[DD-r²SCAN] h-BN (space group P63/mmc, hexagonal), Mg-on-B substitution (MgB), spin state with total moment 1 μB for defect charge 0 and 0 μB for defect charge -1 (remark: it has rearranged away from the named sites; such barriers missed their lab check, and real ones can be far lower): Marcus activation energy for hole capture by the defect in charge state -1 = 0.97 eV
[harmonic transition-state theory on RPBE//rev-vdW-DF2] dissociation of adsorbed SiI2OH into adsorbed SiI2 and OH on the Si-terminated Mo5Si3(110) surface: log10 k_fwd (s⁻¹) at 200 °C = 8.7, log10 k_fwd (s⁻¹) at 300 °C = 9.4, log10 k_fwd (s⁻¹) at 400 °C = 10.0, log10 of the reverse rate coefficient in s⁻¹ per surface site at 300 °C, for unit coverages of the reacting species = 8.3